DFT results

LiCe3S6 [#36] | r²SCAN | mean electron mass: 48.00 electron masses
HfNb2Zn [P4/mmm] | r²SCAN (remark: elastically unstable) | density: 9.98 g/cm³
MgCo3(P2O7)2 [#14] | r2SCAN+U | net moment: 0.00 μB per atom
CoNi2AuAl4 [#166] | r²SCAN | states at the Fermi level per eV per atom of its element (Co 3d): 0.48 | states at the Fermi level per eV per atom of its element (Ni 3d): 0.29 | states at the Fermi level per eV per atom of its element (Au 5d): 0.062 | states at the Fermi level per eV per atom of its element (Al 3p): 0.15
Ba2PtO4 [#139] | r²SCAN | net moment: 0.03 μB per atom
Sr2Ni5Si4 [C2/m] | r²SCAN | field gradient Vzz (Sr): -2.87 ×10²¹ V/m² | field gradient's asymmetry (Sr): 0.06 | quadrupole coupling size (Sr): 21.2 MHz | highest NQR line (Sr): 3.53 MHz
FrCeCdTe3 [#63] | r2SCAN+rVV10 | field gradient Vzz (Fr): 6.57 ×10²¹ V/m² | field gradient's asymmetry (Fr): 0.19 | field gradient Vzz (Cd): -5.74 ×10²¹ V/m² | field gradient's asymmetry (Cd): 0.16
Rb4MgU3O12 [#229] | r²SCAN | electron density of states mass: 19 m_e | effective density of conduction states at 300 K: 2e+21 per cm³ | distance to the next conduction band: 0.00 eV | hole mass: 14 m_e | hole density of states mass: 30 m_e | effective density of valence states at 300 K: 4.1e+21 per cm³
Mg2ZnIn8 [#123] | r²SCAN | colour CIELAB (L*): 95 | colour CIELAB (a*): 0.00 | colour CIELAB (b*): 0.00 | colour CIELAB (C*): 0.00
PaPuBr6 [C2/m] | r2SCAN+rVV10 | energy of formation: -1.73 eV per atom
Zr3PdAl3Ge2 [#189] | r²SCAN | absorption of a small sphere in water (400 to 700 nm): 12 μm²/μm³ | absorption of a small sphere in water (700 to 1350 nm): 4.4 μm²/μm³
Ca4RuIn [#15] | r²SCAN | absorption of a small sphere in water (400 to 700 nm): 26 μm²/μm³ | absorption of a small sphere in water (700 to 1350 nm): 5.9 μm²/μm³